compound & space group & method & remark & formation energy [eV per atom] & experiment \\
\hline
Al4 Cu1 Ir2 Mo1 & P4mm, No. 99 & r²SCAN+D3(BJ) & - & -0.59 & - \\
Mo3 Pt2 Rh1 & P4/mmm, No. 123 & TM & - & -0.25 & - \\
Ge2 Hf1 O8 Si1 & I4̄m2, No. 119 & PBEsol & - & -2.24 & - \\
Ag1 Al2 Au2 Sr1 & P3̄m1, No. 164 & r²SCAN+SOC & doubtful: it includes the strain energy of another functional's geometry & -0.57 & - \\
In2Al3As2Sb3 & R3m & mBEEF & - & -0.31 & - \\
LiAlSiO4 & I-4 & PBEsol & - & -2.84 & LiAlSiO4 (eucryptite): formation enthalpy -507.1 kcal/mol (298 K) \\
Ge4 Pt4 S1 Te3 & R3, No. 146 & PBEsol & - & -0.49 & - \\
tetragonal perovskite barium titanate & - & HSE06 & - & -3.23 & formation enthalpy -1659.8 kJ/mol (298 K) \\